DFT results

* orthorhombic V₃GaN in No. 63: r2SCAN+rVV10 (remark: doubtful: it includes the strain energy of another functional's geometry) E_f -0.81 eV per atom
* AsInO3 in Pnma: SevenNet-l3i5 (machine-learned potential) E_f -1.36 eV per atom
* monoclinic Zn₂GeAs₃ in No. 8: PBEsol (remark: doubtful: it relaxed to a cell whose proportions differ from the given one's by over 8%) E_f -0.06 eV per atom
* SnGeO4 in I-4: optB88-vdW (remark: doubtful: it includes the strain energy of another functional's geometry) E_f -1.36 eV per atom
* CoCu11 in C2/m: HSE06 E_f 0.00 eV per atom
* Cu3PSe4 in Pmn21: SevenNet-l3i5 (machine-learned potential) E_f -0.15 eV per atom
* LiS8 in Cm: PBEsol E_f -0.14 eV per atom
* trigonal GaAlNAs in No. 156: PBEsol E_f -0.26 eV per atom
* tetragonal In₈As₇Sb in No. 121: PBEsol+D3(BJ) (remark: doubtful: it includes the strain energy of another functional's geometry) E_f -0.10 eV per atom
* hexagonal TiNi₃SiGe in No. 187: PET-OMat-S (machine-learned potential) E_f -0.26 eV per atom
* tetragonal Ti₃NbNi₂ in No. 123: LDA E_f -0.24 eV per atom
* trigonal TiWS₂Se₂ in No. 164: HSE06+D3(BJ) E_f -1.04 eV per atom
* Sc3C in R-3c: r2SCAN E_f -0.36 eV per atom
* cubic Hf₃Pt in No. 223: PBEsol E_f -0.56 eV per atom
* orthorhombic CuGaSiSe₄ in No. 40: LDA (remark: doubtful: it includes the strain energy of another functional's geometry) E_f -0.35 eV per atom
* In4SiO8 in C2/m: MACE-MPA-0 (machine-learned potential) E_f -1.83 eV per atom